rev-vdW-DF2 predicts that the band of the symmetric C-H stretch of CH2 bonded to C and Zn (one mode per cell) at the reacting site after the step ZnEt2 → ZnEt* + Et* on adsorbate-free Ir(111) (cell area 1.0 nm²) (remark: such values missed their lab check in r2SCAN+rVV10; the product may have lower forms) has a harmonic wavenumber of 2941 cm-1.
LAK on r²SCAN geometries predicts that an O atom (bonded to 4 Zn; 2.94 Å from the defect) at interstitial H (charge -1; as H on metal; nearest metals Zn at 1.6 Å, Zn at 1.7 Å, Zn at 2.4 Å, Zn at 2.4 Å and Zn at 3.0 Å) in amorphous Ga-Zn oxide (Ga:Zn = 1:5) (remark: such values missed their lab check; a learned potential made the glass; usually not the lowest form at this charge) has a quadrupole coupling C_Q of ¹⁷O of -3.12 MHz.
r²SCAN+rVV10 predicts that the reaction CH3* + H* → CH4(g) (recombinative desorption) at two top atoms that face each other across a trough (In-CH3 and As-H) on InAs (110) surface, otherwise clean (1.57 nm² surface cell) has a Bader charge of the reacting In atom at the transition state of 0.87 e, a Bader charge of the reacting As atom at the transition state of -0.64 e, a Bader charge of the reacting H atom at the transition state of 0.09 e and a Bader charge of the reacting C atom at the transition state of -0.41 e.
harmonic transition-state theory on r²SCAN+rVV10//rev-vdW-DF2 predicts that N$_2$H$_4$* → 2 NH$_2$* on CH$_3$-precovered Ru(0001) (5.9 CH$_3$/nm²) (surface cell area 1.02 nm²) (remark: the same calculation in rev-vdW-DF2 missed its lab check on clean surfaces' barriers; any barrier to entering the layer is left out) has a log10 of the reaction probability per collision from the gas (300 °C, if the layer doesn't block it) of 0.0.
DD-r²SCAN gives Ga on Si's site next to P on C's site in 4H-SiC (P63mc) (in its lowest form at each charge) (remark: not checked against measurements) a relaxation volume (charge 0) of 15.4 Å³, a slope of the formation energy with tensile biaxial strain in the (001) plane (charge 0) of -405 meV/%, a slope of the formation energy with tensile strain under uniaxial stress along [100] (charge 0, minimum over orientations) of -175 meV/% and a slope of the formation energy with tensile strain under uniaxial stress along [100] (charge 0, maximum over orientations) of -155 meV/%.
LDA predicts that indium and lanthanum co-doped AlN, hexagonal BN-like polymorph with planarity enforced, 12.5% and 12.5% of cation sites respectively (0 GPa, Al$_{36}$In$_6$La$_6$N$_{48}$ quasirandom supercell, single configuration) (remark: not checked against measurements) has an energy relative to the wurtzite phase of 272.5 meV per formula unit.
optB88-vdW on rev-vdW-DF2 geometries predicts that an ordered monolayer of the carboxylic acid C8H8O2 (R-COOH → RCOO* + ½ H2, R = benzyl) on bare Al(111) substrate (coverage 3.63 molecules nm⁻², 1 per surface cell) (remark: this kind of calculation missed its lab check; such changes were mostly too negative; noisy by about 0.05 eV; a thicker slab binds a little more weakly) has a change in work function on coating of -1.26 eV.
HSE06 gives $\mathrm{N_{O}}$-$\mathrm{Zr_{Hf}}$ in monoclinic hafnium dioxide (P2$_1$/c, #14) (charge 0, spin 1/2, on the O site with 3 Hf at a mean 2.08 Å, about C1 symmetry, nucleus: O with 1 Zr at 2.04 Å and 2 Hf at 2.05 to 2.15 Å, 2.79 Å from the atom with the most spin) (remark: this charge is never the stable one) a principal ¹⁷O hyperfine value (smallest in size) of -5.77 MHz, a principal ¹⁷O hyperfine value (middle in size) of -6.07 MHz, a principal ¹⁷O hyperfine value (largest in size) of -22.3 MHz and a core-polarization part of the isotropic ¹⁷O hyperfine coupling of 4.39 MHz.
ωB97M-V/SMD//B3LYP-D4 gives the 2nd TS for Ge-Si cleavage with OH⁻(aq) as the etching species and the Ge(SiH$_3$)(OH)$_2$-SiH$_3$ cluster standing in for SiGe (6 further explicit waters, etchant at 1 mol/L, associative path; at this point: Ge-Si breaks) a Ge-Si Wiberg bond order (bond to the leaving group) of 0.07, an intrinsic atomic orbital charge on the central Ge of 1.29 e and an intrinsic atomic orbital charge on the leaving Si of -0.30 e.
r²SCAN molecular dynamics gives the recoil ejection of GeCl from the surface of initially clean Ge(100)-p(2×2) (asymmetric dimers) with 0.8 HCl/nm² added (GeCl group with 3 Ge–Ge bonds to the solid and its Ge at 2.04 Å below the outermost atom, launched as a whole with 6.716 eV along the outward normal, 1.28 nm² surface cell, T = 0 K, single trajectory) a largest displacement in the slab (as the GeCl comes clear) of 1.45 Å.
optB88-vdW//rev-vdW-DF2 predicts that SiH$_3$CH$_3$* on TaSi$_2$(10$\bar{1}$2) (Si-terminated) with 7.9 Br per nm² pre-adsorbed (surface cell area 1.53 nm²) (remark: the same calculation in rev-vdW-DF2 missed its lab check on clean surfaces; the surface itself rearranges; an adsorbed state may be short-lived; the layer has a lower arrangement that the search missed; may include a further rebuilding of the surface) has an adsorption energy (negative if bound) of -0.36 eV.
r²SCAN gives $\mathrm{Na_{Ca}}$-$\mathrm{O_{F}}$ in alpha-calcium difluoride (net charge +2 e) (remark: HSE06 may give another structure) a Bader charge of F (mean over 2 atoms 2.0 Å from the defect's centre) of -0.49 e, a Bader charge of F (one atom 2.2 Å from the defect's centre) of -0.19 e, a Bader charge of F (one atom 2.4 Å from the defect's centre) of -0.85 e, a Bader charge of F (mean over 2 atoms 3.0 Å from the defect's centre) of -0.85 e, a Bader charge of Ca (mean over 2 atoms 3.3 Å from the defect's centre) of 1.68 e and a Bader charge of F (mean over 2 atoms 3.4 Å from the defect's centre) of -0.84 e.